According to HSE06 without spin-orbit coupling, at 300 K, Bi3SbO7 in Cmcm, no. 63 (carriers: electrons) has an electron density-of-states effective mass (HSE06 without spin-orbit coupling) of 2.83 m_e.
At the HSE06 without spin-orbit coupling, at 300 K level, Ba2SrUO6 in P2_1/c, no. 14 (carriers: electrons) shows an electron density-of-states effective mass (HSE06 without spin-orbit coupling) of 24.59 m_e.